| formula | symmetry | system | method | result | experimental value |
|---|---|---|---|---|---|
| InP (indium phosphide) | - | - | GFN1-xTB (tight binding) | longitudinal wave speed c_L in a polycrystal 4.734 km s⁻¹; aggregate shear-wave velocity V_S 2.359 km s⁻¹; Debye temperature derived from elastic moduli 263.8 K | longitudinal speed of sound 5.13 km/s, transverse speed of sound 3.1 km/s (zincblende, 300 K), Debye temperature 322 K (calorimetric, low-temperature specific heat) |
| InGaAsSb | R3m, rhombohedral | (11-20) slab, t_film = 8.8 Å | DFT-PBE | ionization potential (IP) 4.74 eV | - |
| Au3SbS3 | R3c, rhombohedral | - | HSE06@PBE | calculated energy gap 1.43 eV | - |
| GaAlAsSb | R3m, rhombohedral | neutral Vac_Al, supercell size: 28 atoms, reference: pure elements | MACE-MPA-0 (machine-learned potential) | formation energy E_f 1.98 eV | - |